formula; symmetry; case; theory; calculated min. direct gap [eV]
monoclinic Cd2MgO3; Cc; (010) surface plane, 5.2-Å-thick slab; evGW0@r²SCAN; 3.845
β-NaN3; -; (10-10) surface plane, 7.4-Å-thick slab; rMS-RPBEl; 1.500